We ran ωB97X-D3(BJ) on the homogeneous gas reaction in which Nb(CH₃)₃Cl₂ and Zn(C₂H₅)₂ swap ligands to yield Nb(C₂H₅)(CH₃)₂Cl₂ and Zn(C₂H₅)(CH₃) and found that its entropy of the singlet transition state relative to the separated reactants at 298 K and 1 bar is -215.4 J/(mol K) and its zero-point energy of the singlet transition state relative to the separated reactants is 7.6 kJ/mol.

We ran LAK on r²SCAN geometries on a Ga atom (neighbours O at 1.86, 1.88, 1.90, 1.97 and 2.00 Å; nearest metal Ga at 2.85 Å; 5.46 Å from the defect) at an O vacancy (charge +1; the missing O was bonded to 1 In and 2 Ga; nearest metals In at 2.1 Å, Ga at 2.2 Å, Ga at 2.4 Å, Ga at 2.8 Å and Ga at 2.8 Å) in amorphous ternary oxide containing indium and gallium in a mole ratio of 1 to 5 (remark: a learned potential made the glass; this form is never the stable one in HSE06) and found that its s-orbital spin population in the atom's PAW sphere is 0.002 electrons, its p-orbital spin population in the atom's PAW sphere is 0.002 electrons and its d-orbital spin population in the atom's PAW sphere is 0.001 electrons.

When the band of the bend of OH bonded to two Hf (mixed with the symmetric Hf-O stretch of OH bonded to two Hf; the 5th highest in wavenumber of 5 such; 2 modes per cell) at the reacting site before the step O-H* + MoO2Cl2 → O-MoO2Cl* + HCl on amorphous HfO₂ with a surface OH density of 6.7 nm⁻² (simulation cell of 1.2 nm²) is calculated with r²SCAN+rVV10 (remark: such values missed their lab check in r2SCAN+rVV10; one small patch, and a learned potential made the glass; less sure, as it couples to atoms that were held), the minimum harmonic wavenumber among the band's modes is 455 1/cm and the ω_harm (highest mode of the band) is 472 1/cm.

We ran PBEsol ΔSCF on r²SCAN+rVV10 geometries on a surface Al atom (bonded to 3 N and O, and to F of the adsorbate; 1.6 Å below the adsorbate-free surface's top heavy atom) beside intact adsorbed WF6 on AlN(10-10) with 1 ML of OH on Al and 1 ML of H on N (1 ML = one per top-layer atom of that element) (surface coverage 1.08 nm⁻²) (remark: its lab check passed, but had no case like this; the surface is metastable, as it has a lower form; partly dissociated, with a bond stretched by over 18%; its calibration, in a metal, may not carry over; at best metastable, as a reacted form is lower; a bond of the surface opens) and found that its Al 2p3/2 core ionization energy (relative to the vacuum level of the surface with no adsorbate, calibrated using one experimental peak) is 78.96 eV.

We ran PBEsol ΔSCF on r²SCAN geometries on a W atom (bonded to 1 O at 2.05 Å and 10 W at 2.70 to 3.21 Å; bonded to the added O; 4.4 Å into the electrode from the electrode's other outer plane) at interstitial O (3.6 Å into the electrode from the electrode's outer plane) in a stack of amorphous SiO₂ sandwiched between W(110) electrodes with 1.8 additional O atoms/nm² (remark: atoms' shifts narrowly missed their lab check; one small model of the interface; the stack has a lower, rebuilt form) and found that its W 4f binding energy shift with respect to the same atom without the defect is 0.23 eV, its initial-state W 4f binding energy shift relative to the same atom in the defect-free structure is 0.29 eV and its W 4f chemical shift due to final-state effects, relative to the same atom in the defect-free system is -0.06 eV.

We ran DFT-HSE06 on the vacancy-tin pair (V_{O}–Sn_{In}) in bixbyite indium oxide (at the In site with 6 O neighbors (average distance 2.19 Å), spin moment 0 μB in the +3 charge state and 1 μB in the +2 charge state) (remark: one charge is never the lowest (negative U); the pair isn't bound at some charges; from an extrapolated curve; such barriers missed their lab check, and real ones can be far lower) and found that its Eb,n (classical, CC diagram, q = +3 before capture) is 0.00 eV and its Marcus barrier for electron capture in charge state +3 is 0.01 eV.

We ran HSE06-D3(BJ)//r²SCAN+rVV10 with a ωB97M-V cluster correction on the reaction In(CH3)3(g) → In(CH3)2* + CH3* (dissociative adsorption) at two bonded surface atoms (bare Ge and bare Ge) on Ge(110) with H termination away from the reaction site (surface supercell of 1.36 nm²) (remark: not checked against measurements) and found that its adsorption energy of the reactant before it reacts (negative values mean binding) is -0.79 eV and its reaction energy ΔE, separated reactants → product is -2.60 eV.

We ran r²SCAN with semicore states on a Ga atom (bonded to 5 O at 1.84 to 2.02 Å) in amorphous ternary oxide containing indium and gallium in a mole ratio of 1 to 2 (defect-free quenched configuration #5) (remark: such values missed their lab check; a learned potential made the glass) and found that its ⁷¹Ga quadrupolar coupling constant C_Q is -9.9 MHz.

We ran optB88-vdW//rev-vdW-DF2 on the reaction AlBr2* → AlBr* + Br* on Al-terminated D023-ZrAl3(110) (remark: this method puts whole depositions too far uphill) and found that its reaction energy for separately adsorbed reactants and products is 0.09 eV.

We ran transition-state theory with Eckart tunneling on PW6B95-D3(BJ)//ωB97X-D3(BJ) on the gas-phase reaction of the precursor Rh(hfac)(CO) with the co-reactant CH₃OH, giving RhH(CH₃O)(hfac)(CO) by oxidative addition (hfac: hexafluoroacetylacetonate) (remark: the same calculation in ωB97M-V missed its lab check on rates; may be far slower at low pressure) and found that its log10 of the bimolecular rate constant in cm³/(molecule·s) at 100 °C (high-pressure limit) is -17.3, its log10 of the bimolecular rate constant in cm³/(molecule·s) at 200 °C (high-pressure limit) is -16.9, its log10 of the bimolecular rate constant in cm³/(molecule·s) at 300 °C (high-pressure limit) is -16.5 and its log10 of the bimolecular rate constant in cm³/(molecule·s) at 400 °C (high-pressure limit) is -16.2.

We ran rev-vdW-DF2 on the reaction Rh(acac)(cod)* → Rh(cyclo[CCH2CH2CHCHCH2CH2CH])(acac)* + H* on Rh(211) precovered with 5.6 CH3 per nm² (1.78 nm² cell, acac: acetylacetonate, cod: 1,5-cyclooctadiene) and found that its stretched C-H bond length in the TS geometry (bond breaking) is 1.45 Å, its abs(ν_imag) at the TS, rigid slab is 727 1/cm, its net atomic Bader charges summed over the adsorbate in the transition state is -0.27 e and its zero-point energy correction to the forward activation energy is -0.09 eV.

When an N atom (in H3N2; bonded to H and N, and to 2 W of the surface) of the adsorbed product of the step N2H4 → NHNH2* + H* (N2H4 dissociates at a bond to H) on W(110)-(2×1) with 0.5 ML of O in threefold hollow sites (surface coverage 0.88 nm⁻²) is calculated with RPBE ΔSCF on r²SCAN+rVV10 geometries (remark: not checked against measurements; the product may have lower forms), the work-function-corrected N 1s BE shift (adsorbate-free surface Φ added) relative to N bonded to 2 H and N in gas-phase N₂H₄ is -1.51 eV.